Computed values

orthorhombic Au6ZnAl2 in Fmmm; DFT (r2SCAN); absolute value of the nuclear quadrupole coupling constant of aluminum: 1.98 MHz; highest-frequency Al NQR line: 0.586 MHz
tetragonal Mg15ZnO16 in P4/mmm; DFT (r2SCAN); EFG tensor eigenvalue Vzz for Zn: 0.094 ×10²¹ V/m²; EFG asymmetry (Zn): 0.00; absolute value of the nuclear quadrupole coupling constant of zinc: 0.276 MHz; highest-frequency Zn NQR line: 0.083 MHz
tetragonal Ba3Fe2O7 in I4/mmm; r2SCAN+U; enthalpy of formation: -2.32 eV/atom
monoclinic CoMn5O12 in C2/m; r2SCAN+U+rVV10; intralayer hole effective mass: 3.7 m_0; mdh*: 12 m_0; effective density of states at the valence band edge at 300 K: 1.1e+21 cm^-3; separation of the two highest valence bands in the VBM spin channel: 0.00 eV; E_VBM − E_VBM(opposite spin): 0.14 eV
orthorhombic Ti2Zn in Cmcm; DFT (r2SCAN); real permittivity ε′ at 633 nm: 4.4; imaginary part of the relative permittivity at 633 nm: 23
orthorhombic Zr2Cr3Ir in Cmcm; DFT (r2SCAN); plasma frequency ωp: 2.49 eV; RMS Fermi velocity: 2.23 ×10⁵ m/s; ρ0λ product: 18.8 ×10⁻¹⁶ Ω m²; lowest free-carrier plasma energy: 2.32 eV; highest plasma frequency ωp in any direction: 2.64 eV; ρλ product along the best axis: 15.9 ×10⁻¹⁶ Ω m²
Rb4NaCe3O8 in R-3m; r2SCAN+U; computed E_CBM − E_VBM in the gapped spin channel: 3.41 eV
rhombohedral Sr2CaTeO6 in R-3; DFT (r2SCAN); enthalpy of formation: -2.61 eV/atom
GdMnTeO6 in C2/c; r2SCAN+U; computed lowest direct bandgap: 1.37 eV; computed band gap in the presence of spin-orbit coupling: 1.28 eV
monoclinic Ti5Te8 in C2/m; r2SCAN+rVV10; C46: -8.1 GPa
tetragonal MgCo4Sn6 in I-42m; DFT (r2SCAN) (remark: metallic, and in good metals electrons carry most of the heat); Pugh ratio (K/G): 1.84; longitudinal acoustic velocity: 4.90 km s⁻¹; shear-wave speed cs: 2.75 km s⁻¹; average elastic wave velocity vm: 3.06 km s⁻¹; ΘD: 345 K; amorphous limit of the lattice thermal conductivity: 0.83 W m⁻¹ K⁻¹
cubic Y6Zn23C in Fm-3m; DFT (r2SCAN); C_abs/V of a small sphere in water (400–700 nm): 12 μm²/μm³; C_abs/V of a small sphere in water (700–1350 nm): 4.1 μm²/μm³
monoclinic Na2NpO3 in C2/m; r2SCAN+U; abs(m_spin) on Np (SOC): 2.49 μ_B; total spin moment (SOC included): 2.86 μB per formula unit
tetragonal Ca2TiPd3As4 in P-4m2; DFT (r2SCAN); Bader volume averaged over Ca sites: 14.1 Å^3; Bader volume averaged over Ti sites: 11.8 Å^3; Bader volume averaged over Pd sites: 21.0 Å^3; Bader volume averaged over As sites: 22.5 Å^3
SrAgAuZn in R3m; DFT (r2SCAN); G-modulus: 22.1 GPa; E-modulus: 58.3 GPa; Poisson ratio (ν): 0.32; density ρ: 8.00 g/cc; B: 50.5 GPa; universal elastic anisotropy index: 0.66
Rh4Zn3As in P4/mmm; DFT (r2SCAN); average interband ε₂ between 800 and 2500 nm: 25
pseudobrookite Fe2TiO5; r2SCAN+U; C44: 76.3 GPa; C55: 96.7 GPa; C66: 43.2 GPa
orthorhombic Mg2RhO2(BO3) in Pbam; hybrid DFT (HSE06); computed band gap Eg: 3.54 eV
tetragonal YRh2Al9 in I4_1/amd; DFT (r2SCAN); ρλ along the worst axis: 43.0 ×10⁻¹⁶ Ω m²
tetragonal CaLa2Zn in P4/mmm; DFT (r2SCAN); ρλ along the worst axis: 21.2 ×10⁻¹⁶ Ω m²
rhombohedral Zn2AlCr3Se8 in R-3m; DFT (r2SCAN); G-modulus: 38.8 GPa; E-modulus: 99.7 GPa; Poisson ratio (ν): 0.29; density ρ: 5.35 g/cc; B: 77.4 GPa; universal elastic anisotropy index: 0.37
rhombohedral Ti2Co3Ni in R-3m; DFT (r2SCAN); absolute value of the nuclear quadrupole coupling constant of cobalt: 34.6 MHz; highest-frequency Co NQR line: 6.94 MHz; EFG tensor eigenvalue Vzz for Ni: -3.75 ×10²¹ V/m²; EFG asymmetry (Ni): 0.00; absolute value of the nuclear quadrupole coupling constant of nickel: 14.7 MHz; highest-frequency Ni NQR line: 7.34 MHz
monoclinic CsCaAsO4 in P2_1/m; DFT (r2SCAN); V/N: 18.6 A^3/atom
Ba2ZrOSe3 in Immm; r2SCAN+rVV10 shifted to the HSE06 gap; n(0): 2.48; electronic dielectric constant: 6.15; n(589 nm): 2.78; birefringence Δn at long wavelengths: 0.220; optical anisotropy Δn (589 nm): 0.481; direct optical absorption onset E_onset at 1 μm⁻¹: 2.14 eV